{"compound": "Hg2AuBi", "space_group": "F-43m", "system": "at 6 GPa", "method": "r2SCAN+rVV10", "density of states within about 0.2 eV of the Fermi level [states/eV per atom]": 0.456, "mean Fermi velocity [10⁵ m/s]": 8.647}